r2SCAN+rVV10 run on FeCp2 adsorbed on α-cristobalite SiO2(101) with 4.9 single silanols per nm², intact molecule, surface coverage 0.61 nm^-2 finished: shortest nonbonded distance from adsorbate Fe to surface H = 3.02 Å, largest change in Fe-C bond length on adsorption = 0.013 Å